Computed values

- reaction Al(iPr-amd)(C2H5)* → Al(iPr-amd)* + C2H5* on Al/Co-terminated CoAl(110), iPr-amd: N,N'-diisopropylacetamidinate: RPBE//rev-vdW-DF2 (remark: this method puts whole depositions too far uphill) reaction energy at infinite separation of the adsorbed species -0.67 eV
- clean Si(001)-2x1 with its in-plane lattice constant changed by +3.0%, reaction Ge (second layer) + Si (top layer) → Ge (top layer) + Si (second layer) (direct exchange between the top two layers; the two bonded atoms swap places directly, with no adatom or vacancy to help), 2.51 nm² cell: rev-vdW-DF2//r2SCAN+rVV10 (remark: not checked against measurements; a bare dimer is flat rather than buckled in some state; on this stretched face a flat dimer may be lower; other bonds change too) reaction energy (ΔE_rxn) -0.32 eV